Simulation summary

Calculations on GaAlHgNi3 (Pmmm) ((001) biaxial strain, ε = +1%) with r2SCAN yield a longest distance from Ga to its first shell of neighbours of 2.519 Å and a strain normal to the (001) plane of -1.217 %.